DFT-r2SCAN predicts that InSc3N4 (No. 194) has a cell volume per atom of 11.7 Å^3/atom. r2SCAN+rVV10 predicts that Zr2CrAsSe4 (No. 12) has a cell volume per atom of 22.9 Å^3/atom.